{"compound": "amorphous phase of InGaZnO₄ (270 K/ps quench)", "system": "Zn atom (bonded to 4 O; 3.59 Å from the defect) at an O vacancy (charge +2; the missing O was bonded to 1 In, 1 Ga and 1 Zn; nearest metals Zn at 1.9 Å, In at 2.2 Å, Zn at 2.5 Å, Ga at 3.1 Å and Zn at 3.4 Å)", "method": "r2SCAN meta-GGA", "remark": "such values missed their lab check; a learned potential made the glass; includes a lasting rearrangement of the glass", "⁶⁷Zn quadrupolar coupling constant C_Q [MHz]": -20.1, "quadrupole asymmetry parameter η": 0.77}